Computed values

Within HSE06, Ca substituting for Al at the (10-14) twin boundary in corundum Al2O3 (charge -1e, solute coverage 1/0.67 nm⁻²) (remark: not checked against measurements; no finite-size charge correction; the two grains differ in potential) is found to have a solute segregation energy to the energetically preferred site from a substitutional site in bulk Al$_{2}$O$_{3}$ (negative if bound) of -1.96 eV.